Computed values

formula & theory & result \\
\hline
hexagonal MoSi$_2$(10$\bar{1}$1) surface (Si-terminated) containing one Ag-on-Mo point defect at a depth of 4.6 Å & rev-vdW-DF2 & z(Ag) − z(top atoms of clean surface) -4.55 Å; displacement Δr of Ag from its nominal lattice site 0.04 Å; closest silver–silicon contact distance 2.62 Å; closest silver–molybdenum contact distance 3.10 Å; Bader charge of the silver atom -0.25 e; largest host-lattice atomic displacement u$_{max}$ 0.25 Å \\
Ag in place of one Mo atom 5.2 Å below the Mo(111) surface & rev-vdW-DF2 & z(Ag) − z(top atoms of clean surface) -5.12 Å; displacement Δr of Ag from its nominal lattice site 0.07 Å; closest silver–molybdenum contact distance 2.71 Å; Bader charge of the silver atom -0.61 e; largest host-lattice atomic displacement u$_{max}$ 0.09 Å \\